Computed values

We ran BEEF-vdW on rev-vdW-DF2 geometries on an ordered monolayer of the phosphonic acid C11H25O3P (R-PO(OH)2 → RPO3H* + ½ H2, R = undecyl) on bare (0001)-oriented cobalt surface (3.81 molecules/nm², 1 per cell) (remark: not checked against measurements; uncertain by about 0.2 μB) and found that its change in the ferromagnetic slab's spin magnetic moment on monolayer formation is 0.1 μB per molecule.